RuAgCu₂, slab cut parallel to the (11-20) plane, ≈8-Å-thick layer by MS1 => density of states within about 0.2 eV of the Fermi energy 0.613 states/eV per atom, spin polarization ratio near the Fermi energy 8.74 %
La₂AuGe [Fm-3m], (1 1 0) face, thickness t = 7.9 Å by PBEsol => surface energy σ 0.84 J m-2